DFT results

Sc6Ru7Ga16 (Fm-3m) / r2SCAN / Sc 3d projected DOS at the Fermi level (states/eV per Sc atom): 0.63 / Ru 4d projected DOS at the Fermi level (states/eV per Ru atom): 0.71 / Ga 4s projected DOS at the Fermi level (states/eV per Ga atom): 0.054 / Ga 4p projected DOS at the Fermi level (states/eV per Ga atom): 0.22
LaPd₃Bi₃ (P6₃/m) / r²SCAN+rVV10 / La 5d projected DOS at the Fermi level (states/eV per La atom): 0.81 / La 4f projected DOS at the Fermi level (states/eV per La atom): 0.061 / Pd 4d projected DOS at the Fermi level (states/eV per Pd atom): 0.25 / Bi 6s projected DOS at the Fermi level (states/eV per Bi atom): 0.059 / Bi 6p projected DOS at the Fermi level (states/eV per Bi atom): 0.75